First-principles data

| Compound | System | Theory | Remark | Internuclear distance of the oxygen-oxygen bond [Å] | Oxygen–gallium bond length [Å] | Length of the hydrogen bond accepted from oxygen, measured between H and the acceptor [Å] | Height above the topmost non-hydrogen atom of the adsorbate-free surface [Å] |
|---|---|---|---|---|---|---|---|
| α-cristobalite SiO2 (101) with silanol number αOH = 4.9 nm⁻² (single silanols) | O atom (in C4H10GaO3; bonded to O and Ga; accepting an H bond from O) of the adsorbed product of the step O-GaEt2* + O3 → O-GaEt(OOOEt)* (earlier: GaEt3 binds at O-H and loses Et as C2H6), areal coverage of 0.61 per square nanometer | r2SCAN+rVV10 | the product may have lower forms | 1.44 | 1.85 | 1.63 | 1.2 |